{"compound": "Nd-Mg compound Nd5Mg2", "space_group": "C2/c", "method": "Meep, on r2SCAN", "wire-grid extinction ratio at 193 nm [dB]": 7.1, "wire-grid transmittance at 193 nm [%]": 23}
{"compound": "magnesium silicide (MgSi2)", "space_group": "P4_332", "method": "Meep, on r2SCAN", "wire-grid extinction ratio at 193 nm [dB]": 10.1, "wire-grid transmittance at 193 nm [%]": 30}
{"compound": "LiFeGe2O6", "space_group": "C2/c", "method": "Meep, on r2SCAN+U with the gap of HSE06", "wire-grid extinction ratio at 193 nm [dB]": 16.7, "wire-grid transmittance at 193 nm [%]": 41}
{"compound": "orthorhombic zinc silicon nitride", "space_group": "Pna2_1", "method": "Meep, on r2SCAN with the gap of HSE06", "wire-grid extinction ratio at 193 nm [dB]": 7.1, "wire-grid transmittance at 193 nm [%]": 49}
{"compound": "barium tantalum oxide (Ba3Ta2O7)", "space_group": "I4/mmm", "method": "Meep, on r2SCAN", "wire-grid extinction ratio at 193 nm [dB]": 33.1, "wire-grid transmittance at 193 nm [%]": 28}
{"compound": "potassium erbium telluride (KErTe2)", "space_group": "R-3m", "method": "Meep, on r2SCAN+rVV10 with the gap of HSE06", "wire-grid extinction ratio at 193 nm [dB]": 30.3, "wire-grid transmittance at 193 nm [%]": 27}
{"compound": "bismuth magnesium telluride (Bi2MgTe4)", "space_group": "R-3m", "method": "Meep, on r2SCAN+rVV10 with the gap of HSE06", "wire-grid extinction ratio at 193 nm [dB]": 12.7, "wire-grid transmittance at 193 nm [%]": 24}
{"compound": "thallium titanium sulfide (Tl2TiS4)", "space_group": "Pbca", "method": "Meep, on r2SCAN with the gap of HSE06", "wire-grid extinction ratio at 193 nm [dB]": 26.0, "wire-grid transmittance at 193 nm [%]": 28}
{"compound": "Y-Sc-Ga compound Y8Sc7Ga", "space_group": "P-6m2", "system": "gap: HSE06, wavelength: 193, period: 100, width: 30, height: 150", "method": "Meep, on r2SCAN", "wire-grid extinction ratio at 193 nm [dB]": 9.7, "wire-grid transmittance at 193 nm [%]": 23}
{"compound": "Y2CF2", "space_group": "P-3m1", "method": "Meep, on r2SCAN with the gap of HSE06", "wire-grid extinction ratio at 193 nm [dB]": 26.9, "wire-grid transmittance at 193 nm [%]": 31}
{"compound": "In3Te", "space_group": "Imma", "method": "Meep, on r2SCAN+rVV10", "wire-grid extinction ratio at 193 nm [dB]": 7.4, "wire-grid transmittance at 193 nm [%]": 26}
{"compound": "strontium indium nitride (Sr7In3N2)", "space_group": "Cmmm", "method": "Meep, on r2SCAN", "wire-grid extinction ratio at 193 nm [dB]": 1.5, "wire-grid transmittance at 193 nm [%]": 14}
{"compound": "palladium bismuth telluride (Pd2BiTe)", "space_group": "P-6m2", "method": "Meep, on r2SCAN+rVV10", "wire-grid extinction ratio at 193 nm [dB]": 13.4, "wire-grid transmittance at 193 nm [%]": 25}
{"compound": "LiCrGe2O6", "space_group": "C2/c", "method": "Meep, on r2SCAN+U with the gap of HSE06", "wire-grid extinction ratio at 193 nm [dB]": 6.4, "wire-grid transmittance at 193 nm [%]": 66}
{"compound": "NiSeO4", "space_group": "Cmcm", "method": "Meep, on r2SCAN+U with the gap of HSE06", "wire-grid extinction ratio at 193 nm [dB]": 17.8, "wire-grid transmittance at 193 nm [%]": 40}
{"compound": "HfOS", "space_group": "P213", "method": "Meep, on r2SCAN with the gap of HSE06", "wire-grid extinction ratio at 193 nm [dB]": 31.9, "wire-grid transmittance at 193 nm [%]": 23}
{"compound": "scandium indium telluride (Sc3In2Te6)", "space_group": "C2/m", "method": "Meep, on r2SCAN+rVV10", "wire-grid extinction ratio at 193 nm [dB]": 11.9, "wire-grid transmittance at 193 nm [%]": 25}
{"compound": "Sr-Au-Ga compound SrAu2Ga2", "space_group": "P4/nmm", "method": "Meep, on r2SCAN", "wire-grid extinction ratio at 193 nm [dB]": 15.1, "wire-grid transmittance at 193 nm [%]": 26}
{"compound": "Sc-Ni-Sn compound Sc2Ni2Sn", "space_group": "P4/mbm", "method": "Meep, on r2SCAN", "wire-grid extinction ratio at 193 nm [dB]": 14.5, "wire-grid transmittance at 193 nm [%]": 28}
{"compound": "Bi3AsTe6", "space_group": "R3m", "method": "Meep, on r2SCAN with the gap of HSE06", "wire-grid extinction ratio at 193 nm [dB]": 8.3, "wire-grid transmittance at 193 nm [%]": 22}
{"compound": "Sc4GeN3", "space_group": "P6_3/mmc", "method": "Meep, on r2SCAN", "wire-grid extinction ratio at 193 nm [dB]": 28.0, "wire-grid transmittance at 193 nm [%]": 28}
{"compound": "lanthanum zinc oxide (La3ZnO)", "space_group": "Imma", "method": "Meep, on r2SCAN+rVV10", "wire-grid extinction ratio at 193 nm [dB]": 9.0, "wire-grid transmittance at 193 nm [%]": 22}
{"compound": "Li2AuGa", "space_group": "F-43m", "method": "Meep, on r2SCAN", "wire-grid extinction ratio at 193 nm [dB]": 10.6, "wire-grid transmittance at 193 nm [%]": 26}
{"compound": "Mn-Co-Al compound MnCoAl5", "space_group": "Cmcm", "system": "gap: HSE06, wavelength: 193, period: 100, width: 30, height: 150", "method": "Meep, on r2SCAN", "wire-grid extinction ratio at 193 nm [dB]": 16.5, "wire-grid transmittance at 193 nm [%]": 34}